Sr2Mg2AgAu3Zn2 in C2 | PET-MAD-S 1.6 (machine-learned potential) | enthalpy of formation -0.49 eV/atom
monoclinic Sc3BiSeS5 in P21/m, monoclinic | r2SCAN | enthalpy of formation -1.69 eV/atom